{"formula": "TaCo2Ga", "sg": "Fm-3m", "xc": "v2-sregTM", "computed energy gap [eV]": 0.0}
{"formula": "KSr2AsO", "sg": "P4/mmm, tetragonal", "xc": "DFT-PBEsol", "remark": "doubtful", "orientationally averaged electronic relative permittivity ε_r,∞": 8.885, "static refractive index n(0) averaged over directions": 2.981}